HSE06 on r²SCAN geometries predicts that Zn interstitial at the Ga-core 30° Shockley partial dislocation in GaSb in F-43m (Burgers vector 1/6⟨112⟩, line along ⟨110⟩, glide plane (111), core structure: glide set, with its core atoms paired along the line, one defect per 17.3 Å of line) (remark: the same calculation in r2SCAN missed its lab check in Si; an electronic state is unsure) has an E_b to the dislocation (q = 0, E_b > 0 attractive) of 0.81 eV.
HISS predicts that near-interface Ga vacancy in a pseudomorphic Al0.25Ga0.75N/GaN(0001) heterostructure (4.2 Å into the Al0.25Ga0.75N from interface 1, the Ga face, (0001), of GaN against Al0.25Ga0.75N) (remark: one site in one model; shallow levels aren't counted; the defect moves or rebonds away from this site; a broken-symmetry spin state) has a q(E_F = E_VBM), GaN of 4 e and a q (E_F at GaN CBM) of -3 e.
r²SCAN+rVV10 predicts that the band of the symmetric C-H stretch of CH3 bonded to C (2 modes per cell) at the reacting site after the step O-H* + GaEt3 → O-GaEt2* + C2H6 on hydroxylated monoclinic HfO2(-111), with 2.3 terminal OH and 2.3 bridging OH per nm² (1.3 nm² cell) (remark: such values missed their lab check in r2SCAN+rVV10; the product may have lower forms) has an intensity-weighted harmonic frequency ΣI_iω_i/ΣI_i of 2972 cm-1, a Morse-estimated fundamental ν_01 of 2840 cm-1 and a vibrational wavenumber in the harmonic approximation with hydrogen exchanged for deuterium of 2140 cm-1.
HSE06 gives iridium incorporated on the gallium sublattice in GaP (N↑ − N↓ equivalent to 3 μB at q = -1 and 2 μB at q = -2) (remark: the spin is unsure) an ε(-1/-2) − E_v of 1.85 eV and an E_c − ε(-1/-2) of 0.41 eV.
r²SCAN+rVV10 gives the band of the O-H stretch of hydrogen-bonded OH bonded to Al and Si (one mode per cell) at the reacting site after the step O-SiMe3* + AlCl3 → O-AlCl2* + SiMe3Cl (earlier: SiMe3(NMe2) binds at O-H and loses NMe2 as HNMe2) on α-cristobalite SiO2(101) with 4.9 single silanols per nm² (1.6 nm² cell) (remark: such values missed their lab check in r2SCAN+rVV10; the product may have lower forms; rough for a hydrogen-bonded group) a Morse-estimated fundamental ν_01 of 3124 cm-1.
harmonic transition-state theory on optB88-vdW//rev-vdW-DF2 predicts that the reaction Al(iPr-amd)I* → AlI* + iPr-amd* on Al/Cu-terminated η2-CuAl(001) (axes b < c < a) (iPr-amd: N,N'-diisopropylacetamidinate) (remark: the same calculation in rev-vdW-DF2 missed its lab check on barriers) has a log10 of the forward rate coefficient in s⁻¹ at 200 °C of 1.7, a log10 of the forward rate coefficient in s⁻¹ at 300 °C of 4.0, a log10 of the forward rate coefficient in s⁻¹ at 400 °C of 5.5 and a 300 °C reverse rate constant per site at unit coverages, log10(k/s⁻¹) of 4.1.
r²SCAN+rVV10 gives the band of the symmetric C-H stretch of CH3 bonded to Si (3 modes per cell) at the reacting site after the step SiMe3(NMe2) → SiMe3* + NMe2* on bare gold (111) substrate (slab model with a cell area of 1.2 nm²) (remark: such values missed their lab check in r2SCAN+rVV10; the real surface's full reconstruction is left out; the product may have lower forms) an intensity-weighted harmonic frequency ΣI_iω_i/ΣI_i of 2996 cm-1, a Morse-estimated fundamental ν_01 of 2862 cm-1 and a vibrational wavenumber in the harmonic approximation with hydrogen exchanged for deuterium of 2151 cm-1.
r²SCAN molecular dynamics predicts that the recoil ejection of SiO from the surface of Si0.5Ge0.5(100)-(2×1):H, one H per dimer atom, with an added O areal density of 6.5 nm⁻² (kick along the outward normal to the group SiO as a whole with ligands that it shared with its neighbours, which has 2 Si-Si, 1 Si-Ge and 1 O-Si bonds to the surface and whose Si lies 3.56 Å below the highest atom, 1.22 nm² cell at 0 K) (remark: not checked against measurements) has an est. post-escape outward K.E. of SiO (recoil energy 11.18 eV) of 0.93 eV.
DD-PBE0 on HSE06 geometries gives the gallium-carbon pair (Ga_Al–C_N) in AlN (charge 0, spin 1/2, about C1 symmetry, nucleus: C with 1 Ga at 1.93 Å and 3 Al at 1.94 to 2.04 Å, part of the defect and with the most spin) a ¹³C Fermi contact term a of 22.3 MHz, a b(¹³C) (where A∥ = a + 2b) of 55.8 MHz and an integrated spin magnetization in the atom's Voronoi volume of 0.614 electrons.
r2SCAN gives vacancy-assisted hafnium migration in WC in P-6m2 (W-site substitutional–vacancy pair, vacancy also on the W site) (remark: not checked against measurements; may not be converged with the cell's size) a vacancy–solute binding energy, positive for attraction of 0.63 eV.
rev-vdW-DF2 gives the band of the antisymmetric deformation of CH3 bonded to Ge (2 modes per cell) at the reacting site after the step GeH3CH3(g) → GeH2CH3* + H* (at the two atoms of one dimer (bare Si and bare Si)) on clean (2 × 1) Si(001) surface (slab model with a cell area of 2.4 nm²) (remark: not checked against measurements; the product may have lower forms) an integrated IR absorption intensity per cell, polarised along the surface normal of 4.0 km/mol.
DD-PBE0 on HSE06 geometries gives the hydrogen-silicon pair (H_i–Si_In) in InP (charge +1, spin 1/2, about C3v symmetry, nucleus: In with 4 P at 2.54 to 2.55 Å, 2.55 Å from the atom with the most spin, mean of 3 alike) (remark: this charge is never the stable one) an integrated spin magnetization in the atom's Voronoi volume of 0.004 electrons.